DFT results

Tm-doped monoclinic ZrO2 (P21/c) with Tm on 6.25% of cation sites and charge-compensating vacancies on 1.56% of O sites, cell and ions relaxed to zero stress, single Zr30Tm2O63 SQS cell
functional: r²SCAN+rVV10
direction-averaged clamped-strain static permittivity: 19.4
smallest principal component of the clamped static dielectric tensor: 16.1
intermediate principal clamped static permittivity ε^S: 20.4
highest principal static relative permittivity at constant strain: 21.8

nitrided SiO2/Si0.75Ge0.25(110) (strained to Si), Si atom (bonded to 1 O at 1.60 Å, 1 N at 1.78 Å and 2 Si at 2.32 to 2.41 Å; 1.8 Å from the defect's centre; 0.7 Å into the Si0.75Ge0.25 from the interface) at an N dangling bond (backed by two Si) (charge +1; 0.2 Å into the Si0.75Ge0.25 from the interface) in a stack
functional: HSE06 ΔSCF
remark: atoms' shifts narrowly missed their lab check; one small model of the interface; the defect has rebonded away from its first site; the frozen core made Si's shifts 12% too large in test molecules
shift in the silicon 2p core-electron binding energy from its mean inside the pristine Si0.75Ge0.25: 1.92 eV